Formula & Space group & System & Theory & Remark & Work function [eV] \\
\hline
Y4Al2O & I4/mmm & (100) surface, 9.1 Å film & LDA & - & 3.14 \\
Mg3La & P63/mmc & (0001) surface, 10.5 Å film & vdW-DF-C09 & - & 2.61 \\
GaBAs2 & P3m1 & (11-20) surface, 14.6 Å film & PBEsol & doubtful & 4.30 \\
Sr3Zn2Sn4 & - & (110)-cut slab, ~9 Å thick, indexed on the ordered crystal's axes, outermost Sn replaced by Ge & HSE06 & - & 3.09 \\
La5SnTe4 (1 0 0) surface & I4/m & slab thickness = 10.2 Å & HSE03 & - & 2.83 \\
AgCu5 (1 1 0) surface & P4/mmm & slab thickness = 5.6 Å & HISS & - & 4.44 \\
DyAgPb (10-10) surface & P63mc & slab thickness = 4.1 Å & r2SCAN & - & 3.89 \\
Hf2ZrTiN4 (0 1 0) surface & C2/m & slab thickness = 7.9 Å & PBEsol & - & 3.32 \\
Sc3AgIn2 (1 1 0) surface & P4/mmm & slab thickness = 9.5 Å & LDA & - & 3.60 \\
UHg2 (10-10) surface & P6/mmm & slab thickness = 17.6 Å & r2SCAN & - & 4.35 \\
Y2AuSi2 (1 0 0) surface & P4/mbm & slab thickness = 6.8 Å & PBEsol & - & 3.21 \\
ordered Zr0.25Ti0.75Se2 & - & neutral Ti vacancy defect in a sheet, 36-atom supercell & PBEsol & - & 5.85 \\